Simulation summary

ring-opening reaction of cyclo[CCH(O)CH₂CH₂CCHCHCH]* to adsorbed CHCHCCH(O)CH₂CH₂CCH over Rh(100) / optB88-vdW//rev-vdW-DF2 (remark: not checked against measurements) / reaction energy at infinite separation of the adsorbed species: -0.50 eV
elementary step Al(C₂H₅)I* → AlI* + C₂H₅* on the Al-terminated D0₂₃-ZrAl₃(110) slab / optB88-vdW//rev-vdW-DF2 (remark: this method puts whole depositions too far uphill) / reaction energy at infinite separation of the adsorbed species: 0.39 eV
the reaction SiH3Cl* → SiH2Cl* + H* on Ni/Si-terminated NiSi(111) precovered with 1.9 dmap per nm², 1.54 nm² cell, dmap: 1-dimethylamino-2-propoxide / rev-vdW-DF2 (remark: not checked against measurements; the layer rearranges into a lower form than its reference; the layer has a lower arrangement that the search missed) / reaction energy at infinite separation of the adsorbed species: -0.90 eV
reaction HCHO* → HCO* + H* on Ru(0001) precovered with 0.6 p-cymene per nm², 1.59 nm² cell, cymene: p-cymene / optB88-vdW//rev-vdW-DF2 (remark: not checked against measurements; an adsorbed state may be short-lived) / reaction energy at infinite separation of the adsorbed species: -0.21 eV